## Mn-Pd-Bi compound MnPd$_6$Bi (space group Fm$\bar{3}$m, No. 225)
r²SCAN results
volume: 16 Å^3/atom

## (11$\bar{2}$3) Hg1 In4 P4 S1 surface (space group R3m, No. 160)
r²SCAN results
surface energy σ: 0.7 J/m²

## magnesium aluminum sulfide MgAl$_2$S$_4$ (space group R$\bar{3}$m, No. 166)
rev-vdW-DF2 results
net magnetic moment μ: 0.0 μB per atom

## delta′-SrSiO3 (space group P21/c), (001) surface
r2SCAN+rVV10 results
semilocal IP: 6.74 eV
χ (semilocal DFT): 1.27 eV